With PBEsol, we obtain for Sr3CaAu4Sb4 (Fmm2) a formation energy of -0.83 eV/atom. Calculations on GaAgTa (P4/nmm) with HSE06 yield a formation energy of -0.03 eV/atom. With r2SCAN+D3(BJ)-ATM, we obtain for AuK<sub>3</sub>Se<sub>2</sub> (R-3c) (remark: doubtful: it includes the strain energy of another functional's geometry) a formation energy of -1.13 eV/atom. Calculations on ZnGeSe<sub>3</sub> (R-3) with rVV10 yield a formation energy of -0.23 eV/atom. With optB88-vdW, we obtain for V2Te (P4/nmm) a formation energy of -0.09 eV/atom. Calculations on Ga<sub>4</sub>PAs<sub>2</sub>Sb (P-4m2) with PET-OMat-S (machine-learned potential) yield a formation energy of -0.27 eV/atom. Calculations on CuMnP<sub>4</sub> (P2/m) with r2SCAN+rVV10 (remark: doubtful: it includes the strain energy of another functional's geometry) yield a formation energy of -0.20 eV/atom. Calculations on Ir3Ga2Al (P4/mmm) with PBEsol yield a formation energy of -0.57 eV/atom. With PET-OMat-S+D3(BJ) (machine-learned potential), we obtain for KLi5Bi2 (P3m1) a formation energy of -0.47 eV/atom. Calculations on Ga<sub>4</sub>InN<sub>4</sub>Sb (R3m) with LDA yield a formation energy of -0.55 eV/atom. Calculations on TlLi<sub>5</sub>O<sub>4</sub> (P2/m) with PBEsol yield a formation energy of -1.63 eV/atom. With HSE06, we obtain for Ga<sub>2</sub>W (Cmcm) a formation energy of 0.04 eV/atom.